r²SCAN predicts that Pd2La (P-62m) has a volume of 21.5 Å³/atom.

HSE06+D3 predicts that GeSi8C9 (P3m1) has a volume of 10.2 Å³/atom.

r²SCAN gives Bi15Co13Zr15 (I-4m2) a volume of 20.4 Å³/atom.

GGA-PBEsol predicts that SnCo4Sc3 (R-3m) has a volume of 14.4 Å³/atom.